Simulation summary

In$_8$Mg$_4$SbAs$_3$ [Cm, No. 8]
functional: PET-OMat-S (machine-learned potential)
remark: doubtful: the cell and its end members may not have kept one structure
energy of mixing from MgIn2Sb and MgIn2As in the Cm structure: 0.656 meV/atom

Mg4In8Sb3As [Cm]
functional: WC
remark: doubtful: the cell and its end members may not have kept one structure
energy of mixing from MgIn2Sb and MgIn2As in the Cm structure: 3.670 meV/atom